First-principles data

compound & space group & system & method & result \\
\hline
berndtite (SnS$_2$) & P$\bar{3}$m1 & 2D sheet, 5 layers & r2SCAN+D3(BJ) & CBM effective mass 0.38 m₀ \\
Cs3Na5Te8 & Cm & - & PET-OMat-S+D3(BJ) (machine-learned potential) & formation enthalpy -0.71 eV/atom \\
Pb2Sn4ZnHgSe8 & C2/m & - & r2SCAN meta-GGA & average distance d$_{avg}$ from Hg to the 6 nearest atoms 2.978 Å; average distance d$_{avg}$ from Zn to the 6 nearest atoms 2.835 Å \\
Rb$_4$SbAsSn$_2$H$_2$ & Pm & - & DFT (PBEsol) & calculated band gap 0.30 eV \\